Calculated properties

According to DFT (PBE), hcp Al has a density of states within about 0.4 eV of the Fermi level of 0.408 states/eV per atom.